Simulation summary

## HfSiO4 (space group I41/amd), Ti migration by the interstitial mechanism, path: the lowest for long-range travel along one line, charge +4
DFT-r2SCAN results
remark: depends on the cell's size; a rival form or path lies close; not checked against measurements
migration volume (positive if pressure raises the barrier): 0.4 Å³
slope of the migration barrier with tensile biaxial strain in the (001) plane: -70 meV/%
slope of the migration barrier with tensile strain under uniaxial stress along [100] (minimum over orientations): -103 meV/%
slope of the migration barrier with tensile strain under uniaxial stress along [100] (maximum over orientations): 37 meV/%

## MgO (space group Fm-3m), S migration by the interstitial mechanism, path: the lowest for long-range travel, charge 0
DFT-PBEsol results
remark: a rival form or path lies close; not checked against measurements
migration volume (positive if pressure raises the barrier): 0.0 Å³
slope of the migration barrier with tensile biaxial strain in the (001) plane (minimum over orientations): -153 meV/%
slope of the migration barrier with tensile biaxial strain in the (001) plane (maximum over orientations): 76 meV/%
slope of the migration barrier with tensile strain under uniaxial stress along [110] (minimum over orientations): -153 meV/%
slope of the migration barrier with tensile strain under uniaxial stress along [110] (maximum over orientations): 36 meV/%

## rocksalt tantalum(IV) carbide (space group Fm-3m, cubic), Ta-vacancy-assisted migration of Ta-site W, path: the lowest for long-range travel
RPBE results
remark: a rival form or path lies close; not checked against measurements
migration volume (positive if pressure raises the barrier): 8.5 Å³
slope of the migration barrier with tensile biaxial strain in the (001) plane (minimum over orientations): -441 meV/%
slope of the migration barrier with tensile biaxial strain in the (001) plane (maximum over orientations): -185 meV/%
slope of the migration barrier with tensile strain under uniaxial stress along [100] (minimum over orientations): -187 meV/%
slope of the migration barrier with tensile strain under uniaxial stress along [100] (maximum over orientations): 30 meV/%

## cubic calcium difluoride (space group Fm-3m, cubic), Ga hopping between interstitial positions, path: the lowest for long-range travel, charge +1
DFT-PBEsol results
remark: a rival form or path lies close; not checked against measurements
migration volume (positive if pressure raises the barrier): 10.7 Å³
slope of the migration barrier with tensile biaxial strain in the (001) plane (minimum over orientations): -114 meV/%
slope of the migration barrier with tensile biaxial strain in the (001) plane (maximum over orientations): -64 meV/%
slope of the migration barrier with tensile strain under uniaxial stress along [110] (minimum over orientations): -60 meV/%
slope of the migration barrier with tensile strain under uniaxial stress along [110] (maximum over orientations): 22 meV/%

## 3C-SiC (space group F-43m), Ge migration by the vacancy mechanism, path: the lowest for long-range travel, on Si's site, paired with a vacancy of Si, charge -1
DFT-r2SCAN results
remark: a change of spin could lower the barrier; a rival form or path lies close; not checked against measurements
migration volume (positive if pressure raises the barrier): -0.1 Å³
slope of the migration barrier with tensile biaxial strain in the (001) plane (minimum over orientations): -80 meV/%
slope of the migration barrier with tensile biaxial strain in the (001) plane (maximum over orientations): 146 meV/%
slope of the migration barrier with tensile strain under uniaxial stress along [110] (minimum over orientations): -43 meV/%
slope of the migration barrier with tensile strain under uniaxial stress along [110] (maximum over orientations): 132 meV/%

## alpha-quartz germanium(IV) oxide, Zn hopping between interstitial positions, path: the lowest for long-range travel along one line, charge +2
DFT-HSE06 results
remark: a rival form or path lies close; not checked against measurements
migration volume (positive if pressure raises the barrier): -1.1 Å³
slope of the migration barrier with tensile biaxial strain in the (001) plane: -5 meV/%
slope of the migration barrier with tensile strain under uniaxial stress along [100] (minimum over orientations): -14 meV/%
slope of the migration barrier with tensile strain under uniaxial stress along [100] (maximum over orientations): 23 meV/%

## hcp Co (space group P63/mmc), Pt migration by the vacancy mechanism, path: the lowest for long-range travel, on Co's site, paired with a vacancy of Co
RPBE results
remark: a rival form or path lies close; this method missed its lab check
migration volume (positive if pressure raises the barrier): 0.9 Å³
slope of the migration barrier with tensile biaxial strain in the (001) plane: -74 meV/%
slope of the migration barrier with tensile strain under uniaxial stress along [100] (minimum over orientations): -42 meV/%
slope of the migration barrier with tensile strain under uniaxial stress along [100] (maximum over orientations): 21 meV/%

## hexagonal La2O3 (space group P-3m1), Pt migration by the interstitial mechanism, path: the lowest for long-range travel within one plane, charge +2
DFT-HSE06 results
remark: a rival form or path lies close; not checked against measurements
migration volume (positive if pressure raises the barrier): 2.1 Å³
slope of the migration barrier with tensile biaxial strain in the (001) plane: 14 meV/%
slope of the migration barrier with tensile strain under uniaxial stress along [100] (minimum over orientations): -30 meV/%
slope of the migration barrier with tensile strain under uniaxial stress along [100] (maximum over orientations): 53 meV/%

## rhombohedral lanthanum aluminium oxide (space group R-3c, rhombohedral), Pd hopping between interstitial positions, path: the lowest for long-range travel, charge +2
DFT-HSE06 results
remark: rough, as the host's stress is far from linear; depends on the cell's size; not checked against measurements
migration volume (positive if pressure raises the barrier): 4.4 Å³
slope of the migration barrier with tensile biaxial strain in the (001) plane: -209 meV/%
slope of the migration barrier with tensile strain under uniaxial stress along [100] (minimum over orientations): -214 meV/%
slope of the migration barrier with tensile strain under uniaxial stress along [100] (maximum over orientations): 38 meV/%